Computed values

Q: What does r²SCAN give for Ti2Mn2Ir2GeSi in P-4m2?
A: The zz component of the Si electric-field-gradient tensor in its principal axis system is -0.057 ×10²¹ V/m².

Task: estimate the r²SCAN result for Na5AuO3 in C2/m.
Answer: zz component of the Au electric-field-gradient tensor in its principal axis system -55.7 ×10²¹ V/m², asymmetry parameter of the electric field gradient at Au 0.09, magnitude of the Au quadrupole coupling constant 736 MHz and frequency of the uppermost Au NQR line 369 MHz

Task: estimate the r²SCAN result for AuCIrY₂ in No. 123.
Answer: zz component of the Au electric-field-gradient tensor in its principal axis system -9.34 ×10²¹ V/m², asymmetry parameter of the electric field gradient at Au 0.00, magnitude of the Au quadrupole coupling constant 123 MHz and frequency of the uppermost Au NQR line 61.7 MHz

Task: estimate the r²SCAN result for PtRhY₂ in No. 123.
Answer: zz component of the Rh electric-field-gradient tensor in its principal axis system 0.42 ×10²¹ V/m², zz component of the Pt electric-field-gradient tensor in its principal axis system -2.45 ×10²¹ V/m² and asymmetry parameter of the electric field gradient at Pt 0.00

Task: estimate the r²SCAN result for Mg3AuIn in Pm-3m.
Answer: zz component of the Au electric-field-gradient tensor in its principal axis system -17.3 ×10²¹ V/m², asymmetry parameter of the electric field gradient at Au 0.00, magnitude of the Au quadrupole coupling constant 229 MHz and frequency of the uppermost Au NQR line 115 MHz

Q: What does r²SCAN give for Ca2FeIr2 in Immm?
A: The zz component of the Ir electric-field-gradient tensor in its principal axis system is -20.3 ×10²¹ V/m², the asymmetry parameter of the electric field gradient at Ir is 0.90, the magnitude of the Ir quadrupole coupling constant is 400 MHz and the frequency of the uppermost Ir NQR line is 226 MHz.

Q: What does r²SCAN give for IrRuY₂Zn in No. 44?
A: The zz component of the Ir electric-field-gradient tensor in its principal axis system is -27.6 ×10²¹ V/m², the asymmetry parameter of the electric field gradient at Ir is 0.54, the magnitude of the Ir quadrupole coupling constant is 546 MHz and the frequency of the uppermost Ir NQR line is 286 MHz.

Q: What does r²SCAN give for Ir₂Si₂Zr in No. 139?
A: The zz component of the Ir electric-field-gradient tensor in its principal axis system is 5.80 ×10²¹ V/m² and the asymmetry parameter of the electric field gradient at Ir is 0.00.